DFT results

With DFT-HSE06, we obtain for a sheet of GeS (on the lattice of GeSe) an EA of 3.30 eV.
With DFT-PBE, we obtain for a 2D form of WMoS<sub>3</sub>Se (remark: doubtful) an EA of 4.17 eV.
With DFT-HSE06, we obtain for a 2D form of PbO (at the lattice parameters of SnO) an EA of 1.56 eV.
Calculations on a sheet of BiSb5Te9 (+2% uniaxial strain along a shortest lattice vector, other dimensions held) with WC yield an EA of 4.46 eV.
With HSEsol, we obtain for a 2D form of SnSe<sub>2</sub> (at the lattice parameters of SnS<sub>2</sub>) an EA of 4.90 eV.
Calculations on a 2D form of ordered W<sub>0.5</sub>Mo<sub>0.5</sub>Te<sub>2</sub> with DFT (LDA) yield an EA of 3.82 eV.
With LAK, we obtain for a 2D form of WS<sub>2</sub> (at the lattice parameters of WSe<sub>2</sub>) an EA of 4.74 eV.
Calculations on a sheet of In6Se5S (+2% uniaxial strain along a shortest lattice vector) with PBE+D4 (remark: doubtful) yield an EA of 4.54 eV.